Simulation summary

Crystal, Case, Theory, Remark, "ΔE_a,app (covered − clean), with gas-phase reference states [eV]"
"Ru(acac)2(CO)2* -> Ru(acac)2(CO)* + CO* on Ru(0001), Zn precoverage 15.7 per nm²", "1.59 nm² cell, acac: acetylacetonate", RPBE//rev-vdW-DF2, it binds differently on the clean surface, 3.03